Simulation summary

ordered Cd$_{0.5}$Zn$_{0.5}$O (space group P-4m2), +1.5% uniaxial strain along [100]
functional: PBEsol
E$_{strained}$ − E$_{unstrained}$: 0.695 meV/atom
uniaxial stress σ (positive in tension): 1.111 GPa

LiBiO$_2$ (space group P4mm), +3% biaxial strain in the (100) plane
functional: r²SCAN+D4
remark: doubtful: the cell's symmetry or starting geometry may have kept it from a lower structure
E$_{strained}$ − E$_{unstrained}$: 0.408 meV/atom
average in-plane stress (tensile positive): 0.293 GPa